Computed values

MACE-MPA-0 (machine-learned potential) gives Mg₂NaCsP₂ in No. 99 a lowest optical phonon at the zone centre (negative if imaginary) of 56.78 cm⁻¹. PET-OMat-S (machine-learned potential) predicts that Hg₃CdSTe₃ in No. 38 has a lowest optical phonon at the zone centre (negative if imaginary) of 15.58 cm⁻¹.